DFT results

crystal  symmetry  functional  result
Ti$_{4}$C$_{2}$ON  R$\bar{3}$m, No. 166  DFT (r2SCAN)  absorptive part of the interband relative permittivity at 0.5 eV 23; absorptive part of the interband relative permittivity at 0.75 eV 8.9; absorptive part of the interband relative permittivity at 1 eV 9.6; absorptive part of the interband relative permittivity at 1.25 eV 20; absorptive part of the interband relative permittivity at 1.5 eV 7.8; absorptive part of the interband relative permittivity at 2 eV 4.4
ZrIn3  I4/mmm  DFT (r2SCAN)  absorptive part of the interband relative permittivity at 0.5 eV 23; absorptive part of the interband relative permittivity at 0.75 eV 24; absorptive part of the interband relative permittivity at 1 eV 28; absorptive part of the interband relative permittivity at 1.25 eV 28; absorptive part of the interband relative permittivity at 1.5 eV 36; absorptive part of the interband relative permittivity at 2 eV 35
C13H10Cl5NO  P-1  r²SCAN+SOC  valence-band spin splitting 0.00 meV; valence-band spin-splitting coefficient α 0.00 eV Å; conduction-band spin splitting 0.00 meV; conduction-band spin-splitting coefficient α 0.00 eV Å
NaLiAlTi(PO$_{4}$)$_{3}$  C2, No. 5  DFT (r2SCAN)  number of 3p electrons per aluminum atom in filled states 0.8; occupied Al 3p band center relative to the valence band maximum -5.78 eV; number of 3d electrons per titanium atom in filled states 1.9; occupied Ti 3d band center relative to the valence band maximum -4.07 eV; number of 3p electrons per phosphorus atom in filled states 1.0; occupied P 3p band center relative to the valence band maximum -5.35 eV
C6H12F6O8S4Sr  C2/c  r²SCAN+rVV10  electron effective mass 23.00 m0
KCaUCl$_{6}$  P$\bar{3}$1c, No. 163  r²SCAN+U shifted to the HSE06 gap  refractive index n (λ → ∞) 1.65; electronic part of the relative permittivity (ε$_{el}$) 2.72; refractive index at a wavelength of 589 nm 1.68; long-wavelength Δn 0.027; double refraction for 589 nm light 0.032; Abbe number 24
SrCu$_{2}$Sb$_{2}$O$_{4}$Se$_{2}$  I4/mmm, No. 139  r²SCAN+rVV10  Sr 4d contribution to N(E$_{F}$) in states per eV per Sr atom 0.017; Cu 3d contribution to N(E$_{F}$) in states per eV per Cu atom 0.41; Sb 5s contribution to N(E$_{F}$) in states per eV per Sb atom 0.13; Sb 5p contribution to N(E$_{F}$) in states per eV per Sb atom 0.073; O 2p contribution to N(E$_{F}$) in states per eV per O atom 0.097; Se 4p contribution to N(E$_{F}$) in states per eV per Se atom 0.77
CuUF$_{6}$  P$\bar{1}$, No. 2  r²SCAN+U  atomic volume 15.2 Å^3/atom
NaCmPo2  R-3m  r²SCAN+rVV10  hole effective mass m$_{h}$* in the (001) plane 0.44 m0; m$_{h}$* (∥ c) 2.1 m0
Cs$_{2}$ZrI$_{4}$Br$_{2}$  C2/m, No. 12  r²SCAN+SOC  r²SCAN energy gap with spin-orbit interaction 2.09 eV
Ba3HfV2O9  C2  r²SCAN+U  average spin moment per V atom including induced moments 1 Bohr magnetons
YSc$_{3}$Cu$_{4}$  P4/mmm, No. 123  DFT (r2SCAN)  bandwidth of hyperbolic dispersion 0.00 eV; average imaginary part of the interband relative permittivity (800–2500 nm) 29